With HSE, we obtain for C on Si's site next to S on Si's site in diamond cubic Si [Fd-3m] (charge +1, spin 1/2, about C3v symmetry, nucleus: S with 3 Si at 2.30 to 2.31 Å, part of the defect, 3.21 Å from the atom with the most spin) (remark: sensitive to the k-mesh; the isotropic part lacks core polarization) an A_iso(³³S) of 27.2 MHz and an anisotropic ³³S hyperfine parameter b (A∥ = a + 2b) of 1.31 MHz. Calculations on S on O's site in InGaZnO4 [P2/m] (Ga and Zn ordered in rows, charge +1, spin 1/2, on the O site with 2 Ga and 2 Zn at a mean 2.03 Å, about Cs symmetry, nucleus: S with 2 Ga at 2.25 Å and 2 Zn at 2.27 to 2.46 Å, part of the defect and with the most spin) with HSE (remark: this charge is never the stable one; the isotropic part lacks core polarization) yield an A_iso(³³S) of 31.3 MHz and an anisotropic ³³S hyperfine parameter b (A∥ = a + 2b) of 62.8 MHz.